{"formula": "AlHg2CuTe4", "sg": "I-4", "case": "temperature: 300, bands: hse06, carriers: electrons, doping: 19", "xc": "r2SCAN's bands fitted to HSE06's (with spin-orbit coupling)", "HSE06+SOC band gap of the bands used [eV]": 0.80}